Computed values

- bare W(110), surface W atom (bonded to H and 10 W, and to 2 C of the adsorbate; 0.1 Å above the adsorbate-free surface's top heavy atom; one of 2 alike) beside the adsorbed product of the step ZnEt* → Zn* + Et* (earlier: ZnEt2 dissociates at its bond to Et), coverage 0.88 per nm²: r²SCAN+rVV10 (remark: the product may have lower forms) internuclear distance of the tungsten-hydrogen bond 2.06 Å, lower end of the W–W bond-length range 2.73 Å, longest W–W bond length 3.18 Å, d$_{min}$(W_surf–C_ads) 2.26 Å, largest W(surface)–C(adsorbate) bond distance 2.53 Å